* wurtzite GaN with Ca on 4.17% of the cation sites and Ta on 2.08% of the cation sites, stress-free, one quasi-random Ga45Ca2TaN48 cell, single domain: DFT-LDA (remark: the same calculation in r2SCAN+rVV10 missed its lab check) piezoelectric charge constant d33 3.6 pm/V, piezoelectric charge constant d31 -1.8 pm/V, piezoelectric charge constant d15 -3.7 pm/V, clamped-film piezoelectric coefficient d33,f along c 2.49 pm/V